DFT results

Crystal	Space group	System	Method	Remark	Result
rhombohedral MoNi2Si3(11-20) surface	R3m	7.5 Å film	DFT-r2SCAN	-	density of electronic states g(E) within roughly 0.2 eV on either side of the Fermi level 0.625 states/eV per atom
rutile MoO2(110) surface	P42/mnm	13.9 Å film	DFT-HSE06	-	density of electronic states g(E) within roughly 0.2 eV on either side of the Fermi level 0.308 states/eV per atom
orthorhombic YScSb2(010) surface	Pmmn	12.0 Å film	DFT-HSE06	-	density of electronic states g(E) within roughly 0.2 eV on either side of the Fermi level 0.069 states/eV per atom
Mg2Ga	P-62m	-	DFT (LDA)	-	density of electronic states g(E) within roughly 0.2 eV on either side of the Fermi level 0.332 states/eV per atom
monoclinic Rb4Hg2O(110) surface	C2/m	4.1 Å film	DFT-HSE06	-	density of electronic states g(E) within roughly 0.2 eV on either side of the Fermi level 0.555 states/eV per atom
CaPdAgSi2	I-4m2	(100) surface, 10.5 Å film	DFT-PBEsol	-	density of electronic states g(E) within roughly 0.2 eV on either side of the Fermi level 0.522 states/eV per atom
hcp Ni	P63/mmc	(11-20) surface, 7.3 Å film	DFT-r2SCAN	-	density of electronic states g(E) within roughly 0.2 eV on either side of the Fermi level 1.106 states/eV per atom; spin polarization ratio near the Fermi energy -78.73 %; max. atomic spin moment ms 0.883 μB
hexagonal NiZn2Al6	P-62m	-	r2SCAN+rVV10	-	density of electronic states g(E) within roughly 0.2 eV on either side of the Fermi level 0.277 states/eV per atom
orthorhombic TaW2Mo(010) surface	Imm2	9.0 Å film	DFT-PBEsol	doubtful	density of electronic states g(E) within roughly 0.2 eV on either side of the Fermi level 0.650 states/eV per atom
Ru2CoNiGe4	Cm	(010) surface, 7.5 Å film	DFT-PBEsol	-	density of electronic states g(E) within roughly 0.2 eV on either side of the Fermi level 0.616 states/eV per atom
orthorhombic ScHfGe4(110) surface	Amm2	8.0 Å film	vdW-DF3-opt2	-	density of electronic states g(E) within roughly 0.2 eV on either side of the Fermi level 0.485 states/eV per atom
Co2Cu2Al	R-3m	(10-11) surface, 8.8 Å film	DFT-PBEsol	-	density of electronic states g(E) within roughly 0.2 eV on either side of the Fermi level 0.902 states/eV per atom; max. atomic spin moment ms 1.408 μB
tetragonal SrRu2Ge2	I4/mmm	-	OFR2	-	density of electronic states g(E) within roughly 0.2 eV on either side of the Fermi level 0.427 states/eV per atom
Ti2Ge	I4/mcm	(101) surface, 15.6 Å film	DFT-PBEsol	-	density of electronic states g(E) within roughly 0.2 eV on either side of the Fermi level 0.751 states/eV per atom
hexagonal NiSn(10-11) surface	P6/mmm	11.4 Å film	r2SCAN+rVV10	-	density of electronic states g(E) within roughly 0.2 eV on either side of the Fermi level 0.608 states/eV per atom
tetragonal BaScSn(100) surface	P4/nmm	7.4 Å film	DFT-r2SCAN	-	density of electronic states g(E) within roughly 0.2 eV on either side of the Fermi level 1.332 states/eV per atom